Crystal, System, Method, Remark, Excess specific resistance relative to the clean boundary [fΩ m²], Specific resistance [fΩ m²], "⟨R⟩, average electron reflection probability [%]", "Area-normalised Landauer conductance, G/A [×10¹⁵ S/m²]"
Mn-for-Sc substitution at the Σ11 (113)[11̄0] STGB of L1₂-ordered Al₃Sc, solute coverage of 0.9 nm⁻², LDA + Landauer transport, the same calculation in r2SCAN missed its lab check on pure metals' clean boundaries; what a magnetic solute adds depends strongly on the functional; may not be converged, 0.020, 1.73, 49.8, 0.2877